1. monoclinic Na3LiNb4O12 in C2: MACE-MPA-0+D3(BJ) (machine-learned potential) (remark: doubtful: the cell and its end members may not have kept one structure) alloy formation enthalpy from the C2/c parent compounds LiNbO3 and NaNbO3 -3.431 meV atom⁻¹